Computed values

Crystal, Space group, Theory, Result
GeRuS, Pmn21, r2SCAN shifted to the HSE06 gap, computed absorption edge offset above E_g 0.33 eV; direct absorption edge (α = 10 μm⁻¹) 2.02 eV; direct-transition absorption coefficient α(589 nm) 15 per μm; ideal solar cell efficiency for a 0.5 μm thick absorber with direct absorption only 21.9 %
CsKPb2Cl6, R3, r2SCAN shifted to the HSE06 gap+SOC, computed absorption edge offset above E_g 0.05 eV; direct absorption edge (α = 10 μm⁻¹) 3.50 eV; direct-transition absorption coefficient α(589 nm) 0.00 per μm; ideal solar cell efficiency for a 0.5 μm thick absorber with direct absorption only 12.2 %
PbAtF, #129, r2SCAN+rVV10 shifted to the HSE06 gap, computed absorption edge offset above E_g 0.69 eV; direct absorption edge (α = 10 μm⁻¹) 3.52 eV; direct-transition absorption coefficient α(589 nm) 0.00 per μm; ideal solar cell efficiency for a 0.5 μm thick absorber with direct absorption only 4.9 %
LaCdSbO, P4/nmm, r2SCAN shifted to the HSE06 gap, computed absorption edge offset above E_g 0.85 eV; direct absorption edge (α = 10 μm⁻¹) 2.38 eV; direct-transition absorption coefficient α(589 nm) 0.11 per μm; ideal solar cell efficiency for a 0.5 μm thick absorber with direct absorption only 11.3 %
TlSe-type thallium indium ditelluride, -, r2SCAN+rVV10 shifted to the HSE06 gap, computed absorption edge offset above E_g 0.62 eV; direct absorption edge (α = 10 μm⁻¹) 2.08 eV; direct-transition absorption coefficient α(589 nm) 10 per μm; ideal solar cell efficiency for a 0.5 μm thick absorber with direct absorption only 15.9 %
W2MoTe2Se4, P3m1, r2SCAN+rVV10 shifted to the HSE06 gap, computed absorption edge offset above E_g 0.70 eV; direct absorption edge (α = 10 μm⁻¹) 1.70 eV; direct-transition absorption coefficient α(589 nm) 17 per μm; ideal solar cell efficiency for a 0.5 μm thick absorber with direct absorption only 14.7 %
BaEuCu2Te2F2, #99, r2SCAN shifted to the HSE06 gap, computed absorption edge offset above E_g 0.56 eV; direct absorption edge (α = 10 μm⁻¹) 3.01 eV; direct-transition absorption coefficient α(589 nm) 0.060 per μm; ideal solar cell efficiency for a 0.5 μm thick absorber with direct absorption only 12.0 %
Cm2H4Se, #166, r2SCAN shifted to the HSE06 gap, computed absorption edge offset above E_g 0.12 eV; direct absorption edge (α = 10 μm⁻¹) 2.28 eV; direct-transition absorption coefficient α(589 nm) 0.00 per μm; ideal solar cell efficiency for a 0.5 μm thick absorber with direct absorption only 16.6 %
Rb2MnSbF6, I4/mmm, r2SCAN+U shifted to the HSE06 gap, computed absorption edge offset above E_g 0.39 eV; direct absorption edge (α = 10 μm⁻¹) 2.80 eV; direct-transition absorption coefficient α(589 nm) 0.00 per μm; ideal solar cell efficiency for a 0.5 μm thick absorber with direct absorption only 10.0 %
PbFCl-type lead fluoroiodide, -, r2SCAN shifted to the HSE06 gap+SOC, computed absorption edge offset above E_g 0.61 eV; direct absorption edge (α = 10 μm⁻¹) 3.39 eV; direct-transition absorption coefficient α(589 nm) 0.00 per μm; ideal solar cell efficiency for a 0.5 μm thick absorber with direct absorption only 6.5 %
Na2Mn2PdO6, #12, r2SCAN+U shifted to the HSE06 gap, computed absorption edge offset above E_g 0.13 eV; direct absorption edge (α = 10 μm⁻¹) 2.91 eV; direct-transition absorption coefficient α(589 nm) 0.00 per μm; ideal solar cell efficiency for a 0.5 μm thick absorber with direct absorption only 8.3 %
LiZn4As3, #166, r2SCAN shifted to the HSE06 gap, computed absorption edge offset above E_g 1.05 eV; direct absorption edge (α = 10 μm⁻¹) 1.96 eV; direct-transition absorption coefficient α(589 nm) 18 per μm; ideal solar cell efficiency for a 0.5 μm thick absorber with direct absorption only 12.1 %
BaAgPoF, P4/nmm, r2SCAN shifted to the HSE06 gap+SOC, computed absorption edge offset above E_g 0.09 eV; direct absorption edge (α = 10 μm⁻¹) 2.42 eV; direct-transition absorption coefficient α(589 nm) 6.1 per μm; ideal solar cell efficiency for a 0.5 μm thick absorber with direct absorption only 28.9 %
GaPTeSe3, P1, r2SCAN+rVV10 shifted to the HSE06 gap, computed absorption edge offset above E_g 0.77 eV; direct absorption edge (α = 10 μm⁻¹) 2.75 eV; direct-transition absorption coefficient α(589 nm) 0.043 per μm; ideal solar cell efficiency for a 0.5 μm thick absorber with direct absorption only 10.6 %
Tl3UNp2Te6, C2/m, r2SCAN+rVV10 shifted to the HSE06 gap, computed absorption edge offset above E_g 0.53 eV; direct absorption edge (α = 10 μm⁻¹) 1.43 eV; direct-transition absorption coefficient α(589 nm) 12 per μm; ideal solar cell efficiency for a 0.5 μm thick absorber with direct absorption only 17.2 %
BaPtF, R-3m, r2SCAN shifted to the HSE06 gap+SOC, computed absorption edge offset above E_g 0.65 eV; direct absorption edge (α = 10 μm⁻¹) 1.57 eV; ideal solar cell efficiency for a 0.5 μm thick absorber with direct absorption only 14.0 %
Mn2TeO6, P42/mnm, r2SCAN+U shifted to the HSE06 gap, computed absorption edge offset above E_g 0.00 eV; direct absorption edge (α = 10 μm⁻¹) 2.52 eV; direct-transition absorption coefficient α(589 nm) 0.00 per μm; ideal solar cell efficiency for a 0.5 μm thick absorber with direct absorption only 12.2 %
C28H30O2S2, #2, r2SCAN+rVV10 shifted to the HSE06 gap, computed absorption edge offset above E_g 0.14 eV; direct absorption edge (α = 10 μm⁻¹) 3.30 eV; direct-transition absorption coefficient α(589 nm) 2.4 per μm; ideal solar cell efficiency for a 0.5 μm thick absorber with direct absorption only 18.2 %
TaMoO4, #109, r2SCAN+U shifted to the HSE06 gap, computed absorption edge offset above E_g 0.87 eV; direct absorption edge (α = 10 μm⁻¹) 1.85 eV; direct-transition absorption coefficient α(589 nm) 13 per μm; ideal solar cell efficiency for a 0.5 μm thick absorber with direct absorption only 6.2 %
Sr2P7Cl, C2/c, r2SCAN+rVV10 shifted to the HSE06 gap, computed absorption edge offset above E_g 0.05 eV; direct absorption edge (α = 10 μm⁻¹) 2.93 eV; direct-transition absorption coefficient α(589 nm) 0.00 per μm; ideal solar cell efficiency for a 0.5 μm thick absorber with direct absorption only 8.8 %
IrPTe, #61, r2SCAN shifted to the HSE06 gap, computed absorption edge offset above E_g 0.21 eV; direct absorption edge (α = 10 μm⁻¹) 2.29 eV; direct-transition absorption coefficient α(589 nm) 5.5 per μm; ideal solar cell efficiency for a 0.5 μm thick absorber with direct absorption only 25.4 %
Cs3NaAu2As2, #6, r2SCAN+rVV10 shifted to the HSE06 gap, computed absorption edge offset above E_g 0.13 eV; direct absorption edge (α = 10 μm⁻¹) 2.07 eV; direct-transition absorption coefficient α(589 nm) 12 per μm; ideal solar cell efficiency for a 0.5 μm thick absorber with direct absorption only 29.0 %
HgSiPH, #156, r2SCAN+rVV10 shifted to the HSE06 gap, computed absorption edge offset above E_g 0.68 eV; direct absorption edge (α = 10 μm⁻¹) 2.08 eV; direct-transition absorption coefficient α(589 nm) 15 per μm; ideal solar cell efficiency for a 0.5 μm thick absorber with direct absorption only 13.3 %
RbCuThSe3, #63, r2SCAN+rVV10 shifted to the HSE06 gap, computed absorption edge offset above E_g 0.46 eV; direct absorption edge (α = 10 μm⁻¹) 3.52 eV; direct-transition absorption coefficient α(589 nm) 0.00 per μm; ideal solar cell efficiency for a 0.5 μm thick absorber with direct absorption only 4.6 %
Sr3Ga8Ti3O20, P-1, r2SCAN+U shifted to the HSE06 gap, computed absorption edge offset above E_g 0.21 eV; direct absorption edge (α = 10 μm⁻¹) 1.87 eV; direct-transition absorption coefficient α(589 nm) 2.5 per μm; ideal solar cell efficiency for a 0.5 μm thick absorber with direct absorption only 13.9 %
C15H8Br2O3, #2, r2SCAN+rVV10 shifted to the HSE06 gap, computed absorption edge offset above E_g 0.06 eV; direct absorption edge (α = 10 μm⁻¹) 3.17 eV; direct-transition absorption coefficient α(589 nm) 0.00 per μm; ideal solar cell efficiency for a 0.5 μm thick absorber with direct absorption only 3.6 %
Fr2AgBr5, I4mm, r2SCAN+rVV10 shifted to the HSE06 gap, computed absorption edge offset above E_g 0.18 eV; direct absorption edge (α = 10 μm⁻¹) 1.17 eV; direct-transition absorption coefficient α(589 nm) 27 per μm; ideal solar cell efficiency for a 0.5 μm thick absorber with direct absorption only 25.7 %
Cu2NiTi3(PO4)6, P1, r2SCAN+U shifted to the HSE06 gap, computed absorption edge offset above E_g 0.28 eV; direct absorption edge (α = 10 μm⁻¹) 4.99 eV; direct-transition absorption coefficient α(589 nm) 0.00 per μm; ideal solar cell efficiency for a 0.5 μm thick absorber with direct absorption only 6.7 %
Ca4SbS2, #63, r2SCAN+rVV10 shifted to the HSE06 gap, computed absorption edge offset above E_g 0.29 eV; direct absorption edge (α = 10 μm⁻¹) 1.28 eV; direct-transition absorption coefficient α(589 nm) 10 per μm; ideal solar cell efficiency for a 0.5 μm thick absorber with direct absorption only 19.3 %
K2NaInAs2, #72, r2SCAN+rVV10 shifted to the HSE06 gap, computed absorption edge offset above E_g 0.13 eV; direct absorption edge (α = 10 μm⁻¹) 2.31 eV; direct-transition absorption coefficient α(589 nm) 5.8 per μm; ideal solar cell efficiency for a 0.5 μm thick absorber with direct absorption only 28.9 %
CsNaPtAs2, #63, r2SCAN+rVV10 shifted to the HSE06 gap, computed absorption edge offset above E_g 0.36 eV; direct absorption edge (α = 10 μm⁻¹) 1.75 eV; direct-transition absorption coefficient α(589 nm) 37 per μm; ideal solar cell efficiency for a 0.5 μm thick absorber with direct absorption only 21.9 %
Cs2NbI2Br4, #139, r2SCAN+rVV10 shifted to the HSE06 gap, computed absorption edge offset above E_g 0.45 eV; direct absorption edge (α = 10 μm⁻¹) 1.60 eV; direct-transition absorption coefficient α(589 nm) 0.00 per μm; ideal solar cell efficiency for a 0.5 μm thick absorber with direct absorption only 10.6 %